{"formula": "Sc at the Σ17 (530)/[001] STGB of body-centered cubic Mo", "case": "substitutional at the most open Mo site, one solute per 0.87 nm²", "xc": "r²SCAN", "remark": "this method missed its lab check", "impurity segregation energy with respect to the substitutional position in bulk Mo (negative = attractive) [eV]": -0.48}
{"formula": "Pd at the Mo(001)/TiN(001) coincidence interface", "case": "substituting for Mo 1.2 Å from the interface plane, one solute atom per 0.79 nm², matched at 8:9 surface cells, rotated by 45°, TiN strained by -0.7% and -0.7%", "xc": "r²SCAN", "remark": "not checked against measurements; an idealized interface, with no sites tried inside the TiN", "impurity segregation energy with respect to the substitutional position in bulk Mo (negative = attractive) [eV]": -1.03}